When orthorhombic Sc2MgHf (Pmm2) is calculated with r²SCAN+rVV10, the mass density is 5.22 g/cm^3, the energy relative to competing phases is 123 meV per atom, the E_coh is 4.13 eV per atom and the density of states at the Fermi level is 1.14 per eV per atom.

We ran r²SCAN+rVV10 on Cu3Au-type La3In and found that its bulk modulus B0 is 39 GPa.

We ran r2SCAN meta-GGA on the (0 1 2) face of orthorhombic TaRhP (Pnma) and found that its surface formation energy is 1.87 J/m².

We ran BEEF-vdW on tetragonal Hf3Sn (I4/mmm) and found that its mass density is 12.31 g/cm^3, its energy relative to competing phases is 0 meV per atom and its density of states at the Fermi level is 0.60 per eV per atom.